Within PBE0-D3(BJ)//ωB97X-D3(BJ), the gas-phase dissociative electron attachment e⁻ + AlMe2(AsH3) → AlMe(AsH3) + CH3⁻ (remark: not checked against measurements) is found to have a thermochemical threshold energy at 0 K of 2.28 eV.
Within r2SCAN-D4//ωB97X-D3(BJ), the gas-phase dissociative electron attachment e⁻ + CF3SF5 → SF5⁻ + CF3 (parent molecule: trifluoromethylsulfur pentafluoride) (remark: not checked against measurements) is found to have a thermochemical threshold energy at 0 K of -1.41 eV.
the electron-induced dipolar dissociation of gaseous AlH$_{2}$Br into Br⁻ and AlH$_{2}$⁺ was studied in PBE0-D3(BJ)//ωB97X-D3(BJ) (remark: not checked against measurements), where its thermochemical threshold energy at 0 K equals 8.29 eV.
Within PBE0-D3(BJ)//ωB97X-D3(BJ), the InFI + F⁺ + 2e⁻ channel in the electron ionization of gas-phase InF$_{2}$I (remark: not checked against measurements) is found to have a thermochemical threshold energy at 0 K of 21.67 eV.
dissociative ionization of gaseous La(OH)$_{2}$ by electron impact to give La(OH) + OH⁺ + 2 e⁻ was studied in ωB97M-V//ωB97X-D3(BJ) (remark: not checked against measurements), where its thermochemical threshold energy at 0 K equals 18.10 eV.
the gas-phase ion-pair formation e⁻ + TaCl4(OtBu) → TaCl4⁻ + OtBu⁺ (rearranged) + e⁻ was studied in PBE0-D3(BJ)//ωB97X-D3(BJ) (remark: not checked against measurements; a ground state's spin is unsure), where its thermochemical threshold energy at 0 K equals 8.29 eV.
the gas-phase ion-pair formation e⁻ + GeH3(NEt2) → GeH3⁻ + NEt2⁺ (rearranged) + e⁻ was studied in PBE0-D3(BJ)//ωB97X-D3(BJ) (remark: not checked against measurements), where its thermochemical threshold energy at 0 K equals 6.40 eV.
Within CCSD(T)//ωB97X-D3(BJ), the gas-phase dissociative electron attachment e⁻ + SnH2(tBu) → SnH(tBu) + H⁻ (remark: not checked against measurements) is found to have a thermochemical threshold energy at 0 K of 1.31 eV.
the gas-phase ion-pair formation e⁻ + GeMe3(OCH2CF3) → GeMe3⁺ + OCH2CF3⁻ + e⁻ was studied in ωB97M-V//ωB97X-D3(BJ) (remark: not checked against measurements), where its thermochemical threshold energy at 0 K equals 7.95 eV.
Within ωB97M-V//ωB97X-D3(BJ), the gas-phase dissociative ionization e⁻ + Ti(iPr)(OMe)3 → Ti(iPr)(OMe)2⁺ (rearranged) + OCH3 + 2 e⁻ (remark: not checked against measurements) is found to have a thermochemical threshold energy at 0 K of 10.41 eV.
the gas-phase DEA channel GeH$_{2}$(AsH$_{3}$) + e⁻ → GeH$_{2}$⁻ + AsH$_{3}$ was studied in PBE0-D3(BJ)//ωB97X-D3(BJ) (remark: not checked against measurements), where its thermochemical threshold energy at 0 K equals -0.36 eV.
Within CCSD(T)//ωB97X-D3(BJ), the ZrCl$_{2}$(OH)⁺ + OH⁻ channel in the electron-impact ion-pair dissociation of gas-phase ZrCl$_{2}$(OH)$_{2}$ (remark: not checked against measurements) is found to have a thermochemical threshold energy at 0 K of 11.08 eV.
the gas-phase dissociative ionization e⁻ + CoCp(CO) → CoCp + CO⁺ + 2 e⁻ was studied in r2SCAN-D4//ωB97X-D3(BJ) (remark: not checked against measurements), where its thermochemical threshold energy at 0 K equals 16.43 eV.
the gas-phase ion-pair formation e⁻ + RuBr → Ru⁺ + Br⁻ + e⁻ was studied in ωB97M-V//ωB97X-D3(BJ) (remark: not checked against measurements; an atom's spin-orbit lowering may be too small), where its thermochemical threshold energy at 0 K equals 7.04 eV.
Within PBE0-D3(BJ)//ωB97X-D3(BJ), the gas-phase dissociative electron attachment e⁻ + MoCl3(NCMe) → MoCl2(NCMe)⁻ + Cl (NCMe: acetonitrile) (remark: not checked against measurements; a ground state's spin is unsure) is found to have a thermochemical threshold energy at 0 K of 1.28 eV.
the gas-phase electron-impact dissociative ionization e + C$_{3}$F$_{6}$ → CF$_{2}$CFCF$_{2}$⁺ + F + 2e (parent molecule: hexafluoropropene) was studied in PBE0-D3(BJ)//ωB97X-D3(BJ), where its thermochemical threshold energy at 0 K equals 12.63 eV.